Simulation summary

- tetragonal Cu4TeSe5 in I4/m: optB88-vdW average DOS within approximately ±0.2 eV of the Fermi level 0.479 states/eV per atom
- trigonal WTaN2 in P3m1, in the WMoN2 lattice: r2SCAN average DOS within approximately ±0.2 eV of the Fermi level 0.723 states/eV per atom, average Fermi velocity 2.705 10⁵ m/s, direction-averaged Drude plasma frequency 4.024 eV, ωp (basal plane) 4.356 eV, Drude plasma frequency for light polarized along c 3.261 eV, (ρλ)_avg over directions 10.12 10⁻¹⁶ Ω m²
- V2AlC MAX phase in P63/mmc, +1.5% uniaxial strain along [1-100]: HSE06 average DOS within approximately ±0.2 eV of the Fermi level 0.424 states/eV per atom, energy difference ΔE with respect to the unstrained lattice 2.532 meV atom⁻¹, applied uniaxial stress (σ > 0 for tension) 4.468 GPa
- orthorhombic BaPtTlSn2 in Imm2: vdW-DF3-opt1 average DOS within approximately ±0.2 eV of the Fermi level 0.440 states/eV per atom
- hexagonal Ba2Zn2SiGe in P-6m2: LAK average DOS within approximately ±0.2 eV of the Fermi level 0.177 states/eV per atom
- Y2ZnCo3 in R-3m: r2SCAN (remark: doubtful: it relaxed to a cell whose proportions differ from the given one's by over 8%) average DOS within approximately ±0.2 eV of the Fermi level 0.617 states/eV per atom, spin polarization around the Fermi energy 2.85 %, G_Hill 40.41 GPa, Young's modulus (Voigt–Reuss–Hill average) 106.1 GPa, single-crystal elastic constant C11 186.3 GPa, single-crystal elastic constant C12 79.76 GPa
- tetragonal BaIr2Si2 in I4/mmm: TM average DOS within approximately ±0.2 eV of the Fermi level 0.254 states/eV per atom
- cubic MgAu2Al in Fm-3m: MS-PBEl average DOS within approximately ±0.2 eV of the Fermi level 0.258 states/eV per atom, average Fermi velocity 13.39 10⁵ m/s
- tetragonal BaMg2PtAu in I4mm: rVV10 average DOS within approximately ±0.2 eV of the Fermi level 0.430 states/eV per atom
- cubic LaAg5 in F-43m: PBEsol average DOS within approximately ±0.2 eV of the Fermi level 0.539 states/eV per atom, G_Hill 29.21 GPa, Young's modulus (Voigt–Reuss–Hill average) 79.57 GPa, single-crystal elastic constant C11 132.2 GPa, single-crystal elastic constant C12 77.88 GPa, single-crystal elastic constant C44 30.66 GPa
- Pb4SiGe3 in R3m: r2SCAN average DOS within approximately ±0.2 eV of the Fermi level 0.362 states/eV per atom
- tetragonal VZrTa2Ge2 in I4mm: HSE12s average DOS within approximately ±0.2 eV of the Fermi level 0.303 states/eV per atom
- trigonal NiCo2Sn2 in P3m1: PBEsol average DOS within approximately ±0.2 eV of the Fermi level 0.980 states/eV per atom, G_Hill 67.28 GPa, Young's modulus (Voigt–Reuss–Hill average) 176.8 GPa, single-crystal elastic constant C11 262.0 GPa, single-crystal elastic constant C12 150.5 GPa, single-crystal elastic constant C13 69.55 GPa
- monoclinic RhPt2Si in C2/m: r2SCAN-L average DOS within approximately ±0.2 eV of the Fermi level 0.737 states/eV per atom
- hexagonal Hf4AlB2Te in P-6m2: TM average DOS within approximately ±0.2 eV of the Fermi level 0.501 states/eV per atom
- NbCu in P4/mmm: AM05+SOC average DOS within approximately ±0.2 eV of the Fermi level 0.847 states/eV per atom